Formula  Case  Method  Remark  Result
Ni ad-cluster of 2 atoms on Pt(111)  lowest in energy among the flat-lying isomers  r2SCAN+rVV10  -  minimum intra-cluster Ni-Ni bond length 2.43 Å; shortest interatomic distance to Pt in the surface 2.43 Å; sum of the Bader charges of the cluster atoms 0.78 e; Σm_Hirshfeld over the cluster atoms (spin only) 2.2 μ_B; adhesion energy relative to the free cluster frozen in its supported geometry (positive = bound) 6.51 eV
wurtzite GaN with Li on 8.33% of the cation sites and P on 8.33% of the cation sites  stress-free, one quasi-random Ga40Li4P4N48 cell, uniform polarization reversal through the layered hexagonal structure  DFT (LDA)  the same calculation in r2SCAN+rVV10 missed its lab check; real films switch at far lower fields  forward intrinsic coercive field (maximum-slope estimate from the switching path) 34.7 MV/cm; intrinsic coercive field for backward switching, from the steepest slope of the energy path 35.6 MV/cm
pristine copper (111) substrate  C atom (in C6H14N; bonded to 3 H and C; one of 4 alike) of the adsorbed product of the step SiH3(NiPr2) → SiH3* + NiPr2*, adsorbed at an areal density of 1.14/nm²  r2SCAN on r2SCAN+rVV10 geometries  the product may have lower forms  C Bader charge (ground state) 0.00 e; net Bader charge of the core-ionized carbon atom, core-hole charge included -1.09 e; number of electrons gained by the adsorbate on core-hole formation from Bader analysis, which overestimates the charge transfer 0.51; highest minus lowest initial-state C 1s core-level shift (CLS) among like atoms 0.09 eV
β-Si₃N₄(0001) functionalized with NH₂ at 6.0/nm² and NH at 6.0/nm²  band of the antisymmetric N-H stretch of hydrogen-bonded NH2 bonded to Si (one mode per cell) at the reacting site after the step N-H* + N-Hf(NH2)3* → (N)2Hf(NH2)2* + NH3 (earlier: HfCl4 binds at N-H and loses Cl as HCl, then NH3 replaces the grafted group's Cl with NH2, releasing HCl (three times)), cell covering 1.5 square nanometres  r2SCAN+rVV10  the product may have lower forms  d_avg of the bonds involved in the stretching mode 1.016 Å; bond-parallel Cartesian force constant k_∥ between the two bonded atoms 39.8 eV/Å²; hydrogen-bonded H···N separation 2.35 Å